Computed values

HSE06 predicts that a nitrogen interstitial paired with bismuth on a lattice site in Si (elemental silicon) (charge +1, spin 1/2, about Cs symmetry, nucleus: Bi with 4 Si at 2.64 to 2.77 Å, part of the defect, 3.38 Å from the atom with the most spin) (remark: sensitive to the k-mesh; the isotropic part lacks core polarization) has an isotropic ²⁰⁹Bi hyperfine coupling a of 3542 MHz and an axial ²⁰⁹Bi hyperfine coupling b (A∥ = a + 2b) of 65.7 MHz.